Calculated properties

Compound & Symmetry & Case & Method & Lattice thermal conductivity in its best direction at 300 K by the Boltzmann equation in r2SCAN [W/(m K)] & Mean lattice thermal conductivity with one isotope of each element at 300 K by the Boltzmann equation in r2SCAN [W/(m K)] & Share of the heat-carrying phonons' scattering that is by four-phonon collisions at 300 K by the Boltzmann equation in r2SCAN [%] & Free path beyond which half of the heat is carried at 300 K by the Boltzmann equation in r2SCAN [nm] & Lattice thermal conductivity along a at 300 K by the Boltzmann equation in r2SCAN [W/(m K)] & Lattice thermal conductivity along b at 300 K by the Boltzmann equation in r2SCAN [W/(m K)] \\
\hline
HfTiSnO$_{6}$ & P4$_{2}$nm & temperature: 300 & r2SCAN & 8.67 & 8.39 & 5.8 & 40.3 & 8.14 & 8.14 \\